Computed values

Task: estimate the HSE06 hybrid DFT result for a neutral Pd vacancy (site 2 of 4) in Pd9AuSn2 [P4/mmm] (24-atom cell).
Answer: D(E) averaged from about 0.4 eV below to about 0.4 eV above EF 0.485 states/eV per atom

Task: estimate the HSE06 hybrid DFT result for BaAg2Al2 (100) [P4/nmm] (9.2 Å slab).
Answer: electron work function 3.30 eV

Task: estimate the SCAN result for Pb5Sn3S8 [Pmm2] (remark: doubtful: it includes the strain energy of another functional's geometry).
Answer: enthalpy of formation -0.54 eV/atom

Task: estimate the DFT (PBEsol) result for YAgSe2 [P-3m1].
Answer: softest optical mode frequency at q = 0 (negative if unstable) 51.46 cm⁻¹

Q: What does rev-vdW-DF2 give for K2RuOsO2Cl8 [P-1] (remark: doubtful: it relaxed to a cell whose proportions differ from the given one's by over 8%)?
A: The D(E) averaged from about 0.4 eV below to about 0.4 eV above EF is 0.554 states/eV per atom, the electron spin polarization in an energy window around EF is -30.02 %, the maximum local spin moment is 1.007 μB and the ΔH_mix relative to KOsOCl4 (C2/m) and KRuOCl4 (C2/m) is -10.78 meV/atom.

Task: estimate the r2SCAN meta-GGA result for a substitutional Te impurity at the B site (Te_B) (site 2 of 3) in YB4 [P4/mbm] (1 in every 32 substituted).
Answer: D(E) averaged from about 0.4 eV below to about 0.4 eV above EF 0.136 states/eV per atom

Task: estimate the HSE06 hybrid DFT result for HfVO4 (100) [C2/m] (18.1 Å slab).
Answer: maximum local spin moment 0.793 μB

Q: What does r2SCAN meta-GGA give for the neutral Ba self-interstitial (Ba_i) in Ba4SrSn3O12 [Im-3m] (supercell size: 40 atoms)?
A: The largest displacement of a host atom is 0.662 Å.